Simulation summary

1. MgRh3Ga2 in P4/mmm: DFT-r2SCAN absolute value of the nuclear quadrupole coupling constant of gallium 3.19 MHz, highest NQR transition frequency for Ga 1.59 MHz
2. BaLaON in Pmc2₁, No. 26: DFT-r2SCAN absolute value of the nuclear quadrupole coupling constant of lanthanum 39.7 MHz, highest NQR transition frequency for La 7.60 MHz, principal EFG component V_zz at the O site -0.56 ×10²¹ V/m², O-site field-gradient asymmetry parameter 0.73, absolute value of the nuclear quadrupole coupling constant of oxygen 0.346 MHz, highest NQR transition frequency for O 0.096 MHz
3. ZrOSe in P2₁3, No. 198: DFT-r2SCAN absolute value of the nuclear quadrupole coupling constant of oxygen 1.92 MHz, highest NQR transition frequency for O 0.576 MHz, principal EFG component V_zz at the Se site -4.81 ×10²¹ V/m², Se-site field-gradient asymmetry parameter 0.00
4. HfPdGa in P-62m, No. 189: DFT-r2SCAN absolute value of the nuclear quadrupole coupling constant of gallium 13.3 MHz, highest NQR transition frequency for Ga 7.51 MHz
5. Ba₂MgZn₄In₃ in P-4m2, No. 115: DFT-r2SCAN absolute value of the nuclear quadrupole coupling constant of magnesium 0.333 MHz, highest NQR transition frequency for Mg 0.100 MHz
6. SrCaPd2 in Amm2: DFT-r2SCAN absolute value of the nuclear quadrupole coupling constant of calcium 1.10 MHz, highest NQR transition frequency for Ca 0.236 MHz
7. lithium cuprate in C2/m, No. 12: r2SCAN+U absolute value of the nuclear quadrupole coupling constant of copper 32.2 MHz, highest NQR transition frequency for Cu 16.1 MHz, principal EFG component V_zz at the O site -3.89 ×10²¹ V/m², O-site field-gradient asymmetry parameter 0.05, absolute value of the nuclear quadrupole coupling constant of oxygen 2.41 MHz, highest NQR transition frequency for O 0.723 MHz
8. Ba₂ZnSe₂F₂ in P-4m2, No. 115: DFT-r2SCAN absolute value of the nuclear quadrupole coupling constant of zinc 5.29 MHz, highest NQR transition frequency for Zn 1.59 MHz, principal EFG component V_zz at the Se site -19.9 ×10²¹ V/m², Se-site field-gradient asymmetry parameter 0.95
9. CsCuRhF₆ in Imma, No. 74: r2SCAN+U absolute value of the nuclear quadrupole coupling constant of copper 155 MHz, highest NQR transition frequency for Cu 77.3 MHz, principal EFG component V_zz at the Rh site 7.09 ×10²¹ V/m², Rh-site field-gradient asymmetry parameter 0.04
10. KHg(CN)2I in Cmcm: r2SCAN+rVV10 absolute value of the nuclear quadrupole coupling constant of iodine 182 MHz, highest NQR transition frequency for I 52.1 MHz
11. RbMnP₂O₇ in P2₁/c, No. 14: r2SCAN+U absolute value of the nuclear quadrupole coupling constant of manganese 46.5 MHz, highest NQR transition frequency for Mn 13.8 MHz
12. Sr2CaPt in Cmcm: r2SCAN+rVV10 absolute value of the nuclear quadrupole coupling constant of calcium 2.66 MHz, highest NQR transition frequency for Ca 0.564 MHz
13. LiCeSbO in P4/nmm, No. 129: DFT-r2SCAN absolute value of the nuclear quadrupole coupling constant of antimony 248 MHz, highest NQR transition frequency for Sb 66.2 MHz, principal EFG component V_zz at the O site -0.42 ×10²¹ V/m², O-site field-gradient asymmetry parameter 0.16, absolute value of the nuclear quadrupole coupling constant of oxygen 0.257 MHz, highest NQR transition frequency for O 0.077 MHz
14. SrLa₁₂Co₆ in Im-3, No. 204: DFT-r2SCAN absolute value of the nuclear quadrupole coupling constant of lanthanum 51.9 MHz, highest NQR transition frequency for La 10.9 MHz, principal EFG component V_zz at the Co site -3.71 ×10²¹ V/m², Co-site field-gradient asymmetry parameter 0.14, absolute value of the nuclear quadrupole coupling constant of cobalt 37.7 MHz, highest NQR transition frequency for Co 8.06 MHz
15. BaCaPtSi₃ in Fmmm, No. 69: DFT-r2SCAN absolute value of the nuclear quadrupole coupling constant of calcium 1.20 MHz, highest NQR transition frequency for Ca 0.241 MHz
16. HfZrCu₄Al₂ in P-6m2, No. 187: DFT-r2SCAN absolute value of the nuclear quadrupole coupling constant of zirconium 12.0 MHz, highest NQR transition frequency for Zr 3.61 MHz, principal EFG component V_zz at the Al site 2.64 ×10²¹ V/m², Al-site field-gradient asymmetry parameter 0.00, absolute value of the nuclear quadrupole coupling constant of aluminum 9.37 MHz, highest NQR transition frequency for Al 2.81 MHz
17. ScCu₂ in I4/mmm, No. 139: DFT-r2SCAN absolute value of the nuclear quadrupole coupling constant of copper 5.67 MHz, highest NQR transition frequency for Cu 2.83 MHz
18. bismuth tantalate in I4₁/a, No. 88: DFT-r2SCAN absolute value of the nuclear quadrupole coupling constant of tantalum 1349 MHz, highest NQR transition frequency for Ta 289 MHz, principal EFG component V_zz at the O site -2.53 ×10²¹ V/m², O-site field-gradient asymmetry parameter 0.27, absolute value of the nuclear quadrupole coupling constant of oxygen 1.57 MHz, highest NQR transition frequency for O 0.463 MHz
19. Y₄MgNi in F-43m, No. 216: DFT-r2SCAN absolute value of the nuclear quadrupole coupling constant of nickel 29.3 MHz, highest NQR transition frequency for Ni 14.7 MHz
20. Na₂Al₂SnS₆ in C2/m, No. 12: DFT-r2SCAN absolute value of the nuclear quadrupole coupling constant of aluminum 0.811 MHz, highest NQR transition frequency for Al 0.242 MHz, principal EFG component V_zz at the Sn site -4.03 ×10²¹ V/m², Sn-site field-gradient asymmetry parameter 0.18
21. C₁₃H₁₁Cl₂NO₂S in P-1, No. 2: r2SCAN+rVV10 absolute value of the nuclear quadrupole coupling constant of sulfur 7.08 MHz, highest NQR transition frequency for S 3.56 MHz
22. orthorhombic sodium perchlorate in Cmcm, No. 63: DFT-r2SCAN absolute value of the nuclear quadrupole coupling constant of chlorine 1.36 MHz, highest NQR transition frequency for Cl 0.715 MHz
23. Hf₂PdCu in P4/mmm, No. 123: DFT-r2SCAN absolute value of the nuclear quadrupole coupling constant of palladium 72.5 MHz, highest NQR transition frequency for Pd 21.8 MHz, principal EFG component V_zz at the Cu site 2.44 ×10²¹ V/m², Cu-site field-gradient asymmetry parameter 0.00, absolute value of the nuclear quadrupole coupling constant of copper 13.0 MHz, highest NQR transition frequency for Cu 6.49 MHz
24. Ni₂HfGe in P6₃/mmc, No. 194: DFT-r2SCAN absolute value of the nuclear quadrupole coupling constant of hafnium 852 MHz, highest NQR transition frequency for Hf 183 MHz, principal EFG component V_zz at the Ge site 10.7 ×10²¹ V/m², Ge-site field-gradient asymmetry parameter 0.00, absolute value of the nuclear quadrupole coupling constant of germanium 50.6 MHz, highest NQR transition frequency for Ge 8.44 MHz
25. Cu2ZnSiSe3S in Cm: DFT-r2SCAN absolute value of the nuclear quadrupole coupling constant of sulfur 16.7 MHz, highest NQR transition frequency for S 8.61 MHz
26. Ca₄HfNb₃N₈ in R-3m, No. 166: DFT-r2SCAN absolute value of the nuclear quadrupole coupling constant of niobium 16.6 MHz, highest NQR transition frequency for Nb 2.68 MHz
27. TaCrGa in Imma, No. 74: DFT-r2SCAN absolute value of the nuclear quadrupole coupling constant of chromium 6.80 MHz, highest NQR transition frequency for Cr 3.45 MHz, principal EFG component V_zz at the Ga site 6.71 ×10²¹ V/m², Ga-site field-gradient asymmetry parameter 0.69, absolute value of the nuclear quadrupole coupling constant of gallium 27.7 MHz, highest NQR transition frequency for Ga 14.9 MHz
28. ZrTiNb₁₄ in Cmmm, No. 65: DFT-r2SCAN absolute value of the nuclear quadrupole coupling constant of titanium 4.51 MHz, highest NQR transition frequency for Ti 0.943 MHz
29. LiNiPa₂S₅ in Cmc2₁, No. 36: DFT-r2SCAN absolute value of the nuclear quadrupole coupling constant of nickel 5.42 MHz, highest NQR transition frequency for Ni 2.88 MHz
30. ScCo₂RuB in P4/mmm, No. 123: DFT-r2SCAN absolute value of the nuclear quadrupole coupling constant of cobalt 51.4 MHz, highest NQR transition frequency for Co 10.8 MHz, principal EFG component V_zz at the Ru site -10.3 ×10²¹ V/m², Ru-site field-gradient asymmetry parameter 0.00, absolute value of the nuclear quadrupole coupling constant of ruthenium 114 MHz, highest NQR transition frequency for Ru 34.3 MHz
31. Y₆GeSb₂Se₃ in C2/m, No. 12: r2SCAN+rVV10 absolute value of the nuclear quadrupole coupling constant of antimony 28.1 MHz, highest NQR transition frequency for Sb 8.34 MHz
32. SrPdO₃ in R-3c, No. 167: DFT-r2SCAN absolute value of the nuclear quadrupole coupling constant of oxygen 10.9 MHz, highest NQR transition frequency for O 3.18 MHz